| crystal | symmetry | system | functional | remark | result |
|---|---|---|---|---|---|
| ZrMoSi | Pnma | (101) surface | DFT-r2SCAN | - | surface energy 2.4 J/m2 |
| NaBaAs (sodium barium arsenide) | Pnma | - | r2SCAN+rVV10 | the crystal is unstable | energy given off on taking up O2 7.14 eV per molecule |
| NiHfN2 (nickel hafnium nitride) | I41/amd | - | DFT-r2SCAN | - | largest atomic moment 1.42 μB; magnetisation 0.00 T; lead of parallel spins over the best other order -223 meV per magnetic atom |
| AgBe2(BO3)F2 | R32 | - | DFT-r2SCAN | - | net magnetic moment 0.0 μB/atom |
| CoPd2H2 (cobalt palladium hydride) | I4/mmm | - | DFT-PBE | - | density 9.30 g/cm³; energy above competing phases 173 meV/atom; cohesive energy 3.29 eV/atom; states at Fermi level 0.70 per eV per atom |
| Al2HfS4 (aluminum hafnium sulfide) | P3m1 | - | r2SCAN+rVV10 | - | computed band gap 0.9 eV |
| Cs2Cd7Te8 (cesium cadmium telluride) | C222 | - | r2SCAN+rVV10 | - | density 5.72 g/cm³; energy above competing phases 93 meV/atom; cohesive energy 2.43 eV/atom |
| HgZn2Cl6 (mercury zinc chloride) | C2/m | gap: HSE06, wavelength: 589, thickness: 500 | r2SCAN+rVV10 | - | computed Kane energy of the transition across the least direct gap 0.00 eV |
| PbHgF3 (lead mercury fluoride) | I4/mmm | - | r2SCAN+rVV10 | - | volume 17 Å³/atom |
| HfTc2Sb (hafnium technetium antimonide) | Fm-3m | temperature: 1200 | PET-MAD, by classical dynamics at 300 K | - | linear thermal expansion at 300 K in dynamics under a universal potential 9.3 10⁻⁶/K |
| K7Cu2F11 (potassium copper fluoride) | I4/mmm | - | DFT-r2SCAN | the magnetic order is undecided | largest atomic moment 0.77 μB; magnetisation 0.07 T; size of the spin polarisation at Fermi level 100 %; lead of parallel spins over the best other order 0.0 meV per magnetic atom |
| NiF4 (nickel fluoride) | Cmce | - | DFT-r2SCAN | - | computed band gap 0.0 eV |
| Th-Al compound ThAl | Cmcm | - | DFT-r2SCAN | - | volume 27 Å³/atom |
| Y2CuTe3Cl | P3m1 | - | DFT-r2SCAN | - | formation energy -1.4 eV/atom |
| Hf-Ni-Pt compound Hf2NiPt | Pmc21 | - | DFT-r2SCAN | - | formation energy -0.8 eV/atom |
| YInCl4 (yttrium indium chloride) | P2/c | - | G0W0 with the Bethe-Salpeter equation (from r2SCAN) | - | energy of the lowest direct exciton by G0W0 and the Bethe-Salpeter equation 5.05 eV; computed binding energy of the exciton that the optical gap counts 0.80 eV |